Computed values

| formula | space group | system | functional | remark | E_form [eV atom⁻¹] |
|---|---|---|---|---|---|
| Ag3AsSe4 | Pmn21 | - | optB86b-vdW | doubtful: it includes the strain energy of another functional's geometry | 0.00 |
| WSnS3Te | Imm2 | - | r²SCAN+rVV10 | doubtful: it includes the strain energy of another functional's geometry | -0.45 |
| MgZr2 | #12 | - | SevenNet-l3i5 (machine-learned potential) | - | 0.07 |
| PdNi2Si4 | #166 | - | HSE06 | doubtful: it includes the strain energy of another functional's geometry | -0.46 |
| Nb4CrN5 | #87 | - | MACE-MPA-0 (machine-learned potential) | - | -0.84 |
| Ca2Pd2Bi | #15 | - | PBEsol | - | -0.74 |
| Cs2Rb2Ag2PAs | #6 | - | MACE-MPA-0 (machine-learned potential) | - | -0.33 |
| La2GaAlSi4 | #38 | - | r2SCAN | - | -0.46 |
| Ge8Sn4SeSTe10 | #8 | - | r2SCAN | - | -0.12 |
| Bi4P4TeS3 | #6 | - | r2SCAN | doubtful: it includes the strain energy of another functional's geometry | -0.03 |
| CaHfN2 | R-3m | - | HSE06 | doubtful: it includes the strain energy of another functional's geometry | -1.72 |
| Ta2VO6 | #12 | - | TM | doubtful: it includes the strain energy of another functional's geometry | -2.59 |
| InGaSeTe | #186 | sheet, 1-layer-thick film | r²SCAN+D3(BJ) | - | -0.48 |
| Nb3Cu2 | #139 | - | PET-MAD-S 1.6 (machine-learned potential) | - | 0.06 |
| Y2FeRu3As2P2 | #5 | - | r2SCAN | - | -0.89 |
| NbCoTe2 | P3m1 | - | LAK | doubtful: it includes the strain energy of another functional's geometry | -0.33 |